Q: What does r2SCAN+rVV10 give for the reaction Ni* + Cl* + HI(g) → NiI* + HCl(g) at a top Ni atom (originally bonded to 5 Cl) on NiCl2(10-14) slab (1.44 nm^2 surface supercell) (remark: not checked against measurements)?
A: The reaction energy for uptake of the ligand is -0.16 eV.

Q: What does r2SCAN+rVV10 give for an unsupported (001) nanosheet comprising 6 cationic layers of orthorhombic Pca21-Hf0.5Zr0.5O2 (polar axis c, Hf and Zr in alternate planes, at +3% biaxial strain, with 1 × (OH⁻ added on the positive face and H⁺ added on the negative face) per 28 Å² cell) (remark: not checked against measurements; sensitive to the arrangement of H)?
A: The vacuum level of the positively polarized surface relative to the negatively polarized surface is 0.69 eV.

Task: estimate the RPBE//rev-vdW-DF2 result for the reaction AlH2(iPr-amd)* → AlH(iPr-amd)* + H* on Cu(111) (iPr-amd: N,N'-diisopropylacetamidinate).
Answer: barrier height from the adsorbed reactant to the transition state 0.07 eV and energy of the activated complex relative to the reactant in the gas phase -0.42 eV

Q: What does DD-r2SCAN + one-dimensional multiphonon theory with HSE06 coupling give for Re_Hf in m-HfO2 (net magnetization 2 μB (q = +1), 3 μB (q = 0)) (remark: a lower electronic state was found; the host also self-traps holes; from an extrapolated curve; depends on where the coupling is taken; such values missed their lab check badly, and real capture can be far faster)?
A: The direct multiphonon hole capture cross-section at room temperature, charge state 0 is 3.7e-23 cm².